First-principles data

1. monoclinic Zn5Ag2Au5 (space group C2/m), Pd(Au) defect (next to 4 Ag, 2 Au and 6 Zn), 1-in-15 replacement: PET-OMat-S (machine-learned potential) substitution energy E_sub -0.54 eV
2. NiAs-type PdTe, Ir(Pd) defect, 1-in-16 replacement: GGA-PBEsol substitution energy E_sub 0.84 eV
3. In7GaAs8 (space group P2), Si substituting for As (site 4 of 4), 1 in 16: HSE06 hybrid DFT substitution energy E_sub 1.90 eV
4. Ag8Sn3 (space group C2/m), Ga substituting for Sn (next to 11 Ag and 1 Sn), 1 in 9: vdW-DF (remark: doubtful: it includes the strain energy of another functional's geometry) substitution energy E_sub -0.13 eV
5. rhombohedral ordered Mg0.125Zn0.875O (space group R3m), Ni(Zn) defect (site 4 of 7), 1-in-21 replacement: HSE06 hybrid DFT (remark: doubtful: it includes the strain energy of another functional's geometry) substitution energy E_sub 0.72 eV
6. Ta2Mo3C2N3 (space group P3m1), Cr substituting for Mo (site 1 of 3), 1 in 12: PET-OMat-S (machine-learned potential) substitution energy E_sub 0.49 eV
7. α-Pd3Nb, Pt(Pd) defect (site 1 of 2), 1-in-27 replacement: SevenNet-l3i5 (machine-learned potential) substitution energy E_sub -0.41 eV
8. tetragonal CuPt2Y (space group P4/mmm), Ni(Pt) defect, 1-in-16 replacement: GGA-PBEsol substitution energy E_sub 1.23 eV
9. rhombohedral ZnSc2O4 (space group R3m), N(O) defect (site 2 of 4), 1-in-16 replacement: SevenNet-l3i5 (machine-learned potential) substitution energy E_sub 4.88 eV
10. GeSi7 (space group R-3m), Mg substituting for Si (next to 6 Si), 1 in 28: optB88-vdW (remark: doubtful: it includes the strain energy of another functional's geometry) substitution energy E_sub -0.36 eV
11. triclinic Ni5Nb3Sb5 (space group P1), Ti(Nb) defect (site 1 of 2), 1-in-6 replacement: PET-OMat-S (machine-learned potential) substitution energy E_sub -0.78 eV
12. 2H-WSe2, Hf(W) defect, 1-in-8 replacement: GGA-PBEsol (remark: doubtful: it includes the strain energy of another functional's geometry) substitution energy E_sub -0.89 eV
13. cubic Co7Hf4Si6 (space group Im-3m), Au(Co) defect (6-fold site), 1-in-14 replacement: SevenNet-l3i5 (machine-learned potential) substitution energy E_sub 0.63 eV
14. LaPd8Cu4 (space group C2/m), Au substituting for Pd (12-fold site), 1 in 16: HSE06 hybrid DFT substitution energy E_sub -0.08 eV
15. Cs2PtCl4 (space group P4/mmm), Cu substituting for Pt, 1 in 4: HSE06 hybrid DFT substitution energy E_sub -0.08 eV
16. trigonal Al5GaAs5Sb (space group P3m1), P(Sb) defect, 1-in-4 replacement: HSE06 hybrid DFT (remark: doubtful: it includes the strain energy of another functional's geometry) substitution energy E_sub -1.08 eV
17. trigonal Ga2InSb3 (space group P3m1), Sn(Sb) defect (site 3 of 6), 1-in-18 replacement: r²SCAN+D3(BJ)-ATM substitution energy E_sub 0.66 eV
18. monazite-type BiPO4, Si(P) defect, 1-in-4 replacement: r²SCAN+rVV10 substitution energy E_sub 1.43 eV
19. orthorhombic Ga4NP3 (space group Pmm2), Te(P) defect (site 2 of 2), 1-in-12 replacement: SevenNet-0 (machine-learned potential) substitution energy E_sub 0.36 eV
20. trigonal InCuY (space group P31m), Zn(Cu) defect (next to 3 In and 6 Y), 1-in-9 replacement: HSE06 hybrid DFT substitution energy E_sub -0.04 eV
21. La3RhAl3Sn2 (space group P31m), Sb substituting for Sn, 1 in 6: PET-OMAD-S (machine-learned potential) substitution energy E_sub -0.41 eV
22. hexagonal GeSb4Te7 (space group P-3m1), Ir(Ge) defect, 1-in-4 replacement: vdW-DF3-opt2 (remark: doubtful: it includes the strain energy of another functional's geometry) substitution energy E_sub 1.09 eV
23. In2Al2N3Sb (space group Pm), O substituting for N (site 3 of 6), 1 in 12: MACE-MPA-0 (machine-learned potential) substitution energy E_sub -2.63 eV
24. orthorhombic B4PAsSb2 (space group Pmm2), Si(As) defect, 1-in-8 replacement: DFT-LDA (remark: doubtful: it includes the strain energy of another functional's geometry) substitution energy E_sub 0.25 eV